DFT results

* α-cristobalite SiO2(101) with 4.9 single silanols per nm², band of the symmetric C-H stretch of CH3 bonded to O (one mode per cell) at the reacting site after the step O-H* + SiMe3(OMe) → O-SiMe2(OMe)* + CH4, 1.6 nm² cell: DFT (PBEsol) (remark: not checked against measurements; the product may have lower forms; rough, from few k-points) infrared intensity (per cell, summed over both in-plane directions) 9.6 km/mol